First-principles data

FeDyO₃ (Pm3̄m, #221); r2SCAN+U (remark: 4f moments left out); largest atomic magnetic moment: 3.84 μB; saturation magnetization: 0.00 T; lowest energy among non-FM spin configurations, referenced to FM: -377 meV per magnetic atom; vs measured: FeDyO3 (orthorhombically distorted perovskite, Pnma): saturation magnetisation = 0.01281 T
Zn₃SeS₂ (P3m1, #156); HSE06; heat of formation: -0.93 eV per atom
AgZr₂ (I4/mmm, #139), spin-orbit: if heavy; linear response in r2SCAN; electron-phonon coupling parameter λel-ph: 0.35
Ga₄Y₄O₁₁ (P1, #1); r2SCAN; magnetization M: 0.00 Bohr magnetons per atom
Mo₄Gd₂O₁₅ (P1̄, #2); r2SCAN+U, with HSE06's ε∞; static k value: 12.0
olivine-type ScLiGeO₄; r2SCAN+U; heat of formation: -2.78 eV per atom
(001)-oriented MoSc surface (P4/nmm, #129); r2SCAN; WF: 2.91 eV
MoSi2-type ZnTi₂ (I4/mmm, #139); PBEsol; phonon-limited resistivity along the most conductive direction at room temperature: 45.01 micro-ohm cm; ρ_max/ρ_min over crystal directions: 1.09; phonon-limited electrical resistivity at 77 K from the Ziman formula: 6.62 micro-ohm cm; phonon-limited TCR at room temperature: 0.371 % per K; electron mean free time in the Drude model at room temperature: 6.6 fs; PBEsol plasma energy: 4.01 eV
TbKS₂ (R3̄m, #166); HSE06 (remark: 4f levels left out); theoretical Eg: 3.23 eV
ZrOTe (P4/nmm); HSE06; theoretical lowest direct bandgap: 1.60 eV; theoretical SOC-corrected band gap: 1.10 eV; mass per unit volume: 6.19 g cm⁻³; signed distance to the hull of all other phases (positive above): 34 meV atom⁻¹
Ga₄PtCe (Cmcm, #63); r2SCAN (remark: the magnetic order is undecided); largest atomic magnetic moment: 0.90 μB; saturation magnetization: 0.00 T; unsigned degree of spin polarisation at EF: 0.00 %; lowest energy among non-FM spin configurations, referenced to FM: 0.0 meV per magnetic atom
In₂Pd₂Ba (P4/nmm, #129); r2SCAN+rVV10; mass per unit volume: 7.90 g cm⁻³; signed distance to the hull of all other phases (positive above): 23 meV atom⁻¹; cohesive energy Ec: 3.94 eV per atom; DOS at the Fermi level: 0.57 per eV per atom
(310)-oriented CsCl-type ZnZr surface; r2SCAN+rVV10; specific surface energy: 2.24 J m-2
dolomite-type SrSnB₂O₆; r2SCAN; r2SCAN high-frequency relative permittivity: 3.01
MoCu₆O₈ (Pm3̄, #200); r2SCAN (remark: the magnetic order is undecided); magnetization M: 0.00 Bohr magnetons per atom
zinc blende AlAs; phonons at Γ and the response to a field (r2SCAN+rVV10); static relative permittivity supplied to AMSET: 10.2; effective polar optical phonon energy: 50 meV
YScS3 (Pnma); r2SCAN; heat of formation: -2.30 eV per atom
AlCa₃As₃ (Pnma, #62); r2SCAN; magnetization M: 0.00 Bohr magnetons per atom
(112)-oriented Al₂SeS₂ surface (I4₁md, #109); r2SCAN; specific surface energy: 0.66 J m-2
ZrSc₄N₄ (I4/m, #87); PBEsol; V/N: 12.6 A^3/atom
(111̄)-oriented Pb₂Ag₃Cl₇ surface (Cm, #8); r2SCAN+rVV10; specific surface energy: 0.40 J m-2
TiY₄N₄ (I4/m, #87); r2SCAN (remark: the magnetic order is undecided); magnetization M: 0.00 Bohr magnetons per atom
YO (R3̄m, #166); anisotropic Eliashberg theory in r2SCAN; anisotropic Eliashberg Tc (r2SCAN, with any spin-orbit correction): 0.0 K
VMgO₃ (Cmcm, #63), temperature: 300, mass of: Mg, mass: 182.4; Boltzmann equation in r2SCAN, with Mg's mass set to 182.4 (remark: without scattering by spins); κl,avg (300 K, BTE, r2SCAN, mass of one element modified): 9.09 W m-1 K-1; largest eigenvalue of κ_lat (r2SCAN, phonon BTE, T = 300 K, one element's mass altered): 11.11 W m-1 K-1; lattice thermal conductivity along the least conductive direction at room temperature (BTE, r2SCAN, one element's atomic mass modified): 6.63 W m-1 K-1; ratio of κph along the most conductive direction to that along the least conductive at room temperature with one element assigned a different mass (Boltzmann transport, r²SCAN meta-GGA): 1.68; orientationally averaged lattice thermal conductivity κl at room temperature with monoisotopic elements and mass substitution on one species (Peierls–Boltzmann equation, r2SCAN): 9.34 W m-1 K-1; r2SCAN phonon thermal conductivity in the a direction at room temperature from Boltzmann transport theory with one element's mass artificially altered: 9.54 W m-1 K-1
wolframite-type WFeO₄, start: r²SCAN+U; G₀W₀@r2SCAN+U; G0W0(r2SCAN+U) quasiparticle gap: 1.66 eV; minimum spin-conserving direct band gap (G0W0 on r2SCAN+U): 1.69 eV; splitting between majority- and minority-spin CBMs (r²SCAN+U+G0W0): 0.00 eV; energy separation between the spin-up and spin-down VBMs in one-shot GW starting from r2SCAN+U: 0.00 eV
orthorhombic TiCaO₃ (Pnma, #62), carriers: electrons; HSE06 with spin-orbit coupling where it matters, over all directions; electron effective mass m*: 0.88 m_0
Cu₂RaO₃ (Cmmm, #65); r2SCAN+U; heat of formation: -1.46 eV per atom
(111)-oriented Be₂AuRu surface (Fm3̄m, #225); r2SCAN+rVV10; specific surface energy: 3.00 J m-2
TaMoC (C2/m), (201) surface; r2SCAN; WF: 4.11 eV
AgPd₂Nd₂ (P4/mbm, #127); r2SCAN; heat of formation: -0.69 eV per atom
rock salt YN (Fm3̄m, #225); DD-r2SCANH with spin-orbit coupling; difference between the lowest direct and fundamental band gaps (E_dir − Eg) in DD-r2SCANH: 0.40 eV
(022̄1)-oriented HfMgO₃ surface (R3c, #161); r2SCAN; specific surface energy: 1.99 J m-2